Simulation summary

According to HSE06, the (010) Mg8Au3Bi2 surface in Cmmm, No. 65 (21.9 Å slab) has an E_vac − EF of 4.43 eV.
According to WC, the (001) Pd2AuCu2 surface in C2/m, No. 12 (12.9 Å slab) has an E_vac − EF of 4.62 eV.
At the r2SCAN level, a (001) film of Sr2PdIn2 (about 11 Å thick (on the ordered crystal's own axes), with Al for the outermost In) shows an E_vac − EF of 2.88 eV.
At the r2SCAN level, the (110) CoAgCu4 surface in P4mm, No. 99 (5.5 Å slab) shows an E_vac − EF of 4.49 eV.
At the LDA level, the (001) VCr2 surface in I4/mmm, No. 139 (8.6 Å slab) shows an E_vac − EF of 3.98 eV.
According to PBEsol, the (001) TlFeBr3 surface in Pnma, No. 62 (7.5 Å slab) has an E_vac − EF of 4.60 eV.
According to r2SCAN, the (11-20) ordered AlP0.5As0.5 surface in P-6m2, No. 187 (7.3 Å slab) has an E_vac − EF of 5.77 eV.
At the PBEsol level, the (100) surface of SrCuGaSi2 in I-4m2 (8.5 Å film) shows an E_vac − EF of 3.66 eV.
At the r2SCAN+D3(BJ)-ATM level, a two-dimensional crystal of HfTaSe2Te2 in C2/m, No. 12 (2-layer slab) shows an E_vac − EF of 4.51 eV.
According to r2SCAN, the (11-20) CuSiAsS surface in R3m, No. 160 (5.6 Å slab) has an E_vac − EF of 5.37 eV.
According to HSE06, a (11-20) film of HgSnBi2 (about 9 Å thick ({110} on the underlying cubic axes), with Cd for the outermost Hg) has an E_vac − EF of 4.32 eV.
According to PBEsol, the (311) L12 MnNi3 surface (4.2 Å slab) has an E_vac − EF of 4.77 eV.